DFT results

B bound to the Ti vacancy in dititanium nitride (space group P4₂/mnm, #136) was studied in r2SCAN (remark: not checked against measurements), where its log₁₀ c_v for 50% B trapping at 100 °C (c_v in vacancies per host atom) equals -3.3, its log₁₀ c_v for 50% B trapping at 400 °C (c_v in vacancies per host atom) equals -1.8 and its log₁₀ c_v for 50% B trapping at 800 °C (c_v in vacancies per host atom) equals -1.1.